Simulation summary

Within DFT (LDA), Al2NAs (R3m, rhombohedral) (in the Al2NP lattice) is found to have an average DOS within approximately ±0.2 eV of the Fermi level of 0.174 states/eV per atom and an avg. Fermi velocity vF of 5.118 10⁵ m/s.
Sr2TiNbO6 (P4/mmm) (-1% biaxial strain in the (001) plane) was studied in DFT-PBE, where its average DOS within approximately ±0.2 eV of the Fermi level equals 0.199 states/eV per atom, its E(ε) − E(0) equals 3.340 meV per atom and its ⟨σ∥⟩ (tension positive) equals -3.919 GPa.
Within DFT-PBEsol, a sheet of ZrSnSe4 (+2.4% uniaxial strain in its plane, at right angles to a shortest lattice vector) is found to have an average DOS within approximately ±0.2 eV of the Fermi level of 0.191 states/eV per atom, an E(ε) − E(0) of 3.604 meV per atom and a uniaxial stress (tension positive) of 1.197 N/m.
Within DFT-PBEsol, PdPtGeSi (Pm, monoclinic) is found to have an average DOS within approximately ±0.2 eV of the Fermi level of 0.278 states/eV per atom.
Within DFT-PBEsol, ThCr2Si2-type SrPd2Sb2 (I4/mmm) (+1.5% biaxial strain in the (001) plane) is found to have an average DOS within approximately ±0.2 eV of the Fermi level of 0.371 states/eV per atom, an E(ε) − E(0) of 3.419 meV per atom and a ⟨σ∥⟩ (tension positive) of 1.531 GPa.
Within DFT-PBEsol, HfTiN (Cmmm, orthorhombic) is found to have an average DOS within approximately ±0.2 eV of the Fermi level of 0.464 states/eV per atom.
VGe3 (Pm-3n, cubic) (-1.5% strain applied along the [111] axis) was studied in DFT-PBE, where its average DOS within approximately ±0.2 eV of the Fermi level equals 0.544 states/eV per atom and its largest local spin magnetic moment μ_spin equals 1.395 μ_B.
Experiment gives unstrained MnAu2 (CaC2 type, I4/mmm) an ordered moment of 3 μB (for Mn). Within DFT-PBE, MnAu2 (I4/mmm, tetragonal) (+3% biaxial (001) strain at constant perpendicular cell length) is found to have an average DOS within approximately ±0.2 eV of the Fermi level of 0.342 states/eV per atom, an avg. Fermi velocity vF of 7.927 10⁵ m/s, a degree of spin polarisation around EF of -8.59 % and a largest local spin magnetic moment μ_spin of 4.376 μ_B.
PbBe2Ge2 (P4/nmm, tetragonal) (+3% strain applied along the [100] axis) was studied in DFT (LDA) (remark: doubtful: the k-mesh, or the interpolation on it, may be too coarse), where its average DOS within approximately ±0.2 eV of the Fermi level equals 0.229 states/eV per atom.
Within SCAN, Ni3Pd (P63/mmc) is found to have an average DOS within approximately ±0.2 eV of the Fermi level of 0.769 states/eV per atom, a degree of spin polarisation around EF of -63.83 % and a largest local spin magnetic moment μ_spin of 0.952 μ_B.
Within DFT-r2SCAN, ruthenium tetraboride (Pnnm, orthorhombic) (external pressure of 4 GPa) is found to have an average DOS within approximately ±0.2 eV of the Fermi level of 0.222 states/eV per atom.
hcp Re (P63/mmc) was studied in DFT (LDA), where its average DOS within approximately ±0.2 eV of the Fermi level equals 0.838 states/eV per atom and its avg. Fermi velocity vF equals 5.714 10⁵ m/s.